Calculated properties

rock salt GdBi
functional: GGA-PBEsol
remark: doubtful: the average over energy may be far from the value at the Fermi level itself, and can even change the other way
average DOS within approximately ±0.2 eV of the Fermi level: 0.222 states/eV per atom
spin polarisation near the Fermi level: -23.44 %

strontium ruthenium phosphide (SrRu2P2) in I4/mmm, #139, substitutional iridium impurity at the ruthenium site, substitution level 1/10
functional: GGA-PBEsol
substitution energy E_sub: 0.1 eV